Computed values

transition-state theory on optB88-vdW//r²SCAN+rVV10 gives MoO2Br2 adsorbed on a full inhibitor layer of aniline (bound by aniline + OH* → C6H6N* + H2O; 4.5 per nm²), less one molecule per cell, on OH-terminated amorphous Al2O3 (7.2 OH nm⁻²) (10 Pa gas pressure, 1.11 nm² cell) (remark: not checked against measurements; one patch of a glass that a learned potential made; the slab has a lower form; with estimated vibrations) a log10 θeq of the intact molecule at 400 °C, neglecting reactions of -8.3.

r²SCAN+rVV10 gives a single Rh adatom at an A step (with a square microfacet), with In in every second site of its edge, of Rh(111) (remark: this method missed its lab check on metal adatoms; the slab's magnetism may be an artefact; the added element's arrangement is assumed) an adsorption energy at the base of the step, with respect to an isolated atom (negative means binding) of -5.342 eV.